At the HSE06 on r²SCAN geometries level, an O atom (bonded to 1 In, 1 Ga and 2 Zn; 3.80 Å from the defect) at interstitial H (charge +1; as a hydroxyl; nearest metals Zn at 2.5 Å, Zn at 2.5 Å, Ga at 2.5 Å, In at 2.7 Å and In at 3.2 Å) in a-In–Ga–Zn–O with cation ratio In:Ga:Zn = 2:1:2 (remark: such values missed their lab check; a learned potential made the glass) shows a C_Q (e²qQ/h) of ¹⁷O of -2.94 MHz.